Calculated properties

formula & space group & case & method & remark & result \\
\hline
Al3Zr & I4/mmm & randomly placed Al vacancies, D023 structure, 12.0 per 100 lattice sites, or 16% of the Al sites & GGA-PBEsol & a cell changed shape, which a film might not allow; not fully relaxed & smallest nearest-neighbour separation between zirconium atoms 3.13 Å; shortest Zr–Al distance 2.72 Å; smallest nearest-neighbour separation between aluminum atoms 2.62 Å \\
ZrN & Fm$\bar{3}$m & randomly distributed Zr vacancies, 24% of Zr sites, equivalent to 12.0 per 100 total lattice sites & GGA-PBEsol & - & smallest nearest-neighbour separation between zirconium atoms 2.94 Å; shortest Zr–N distance 1.92 Å; smallest nearest-neighbour separation between nitrogen atoms 2.53 Å \\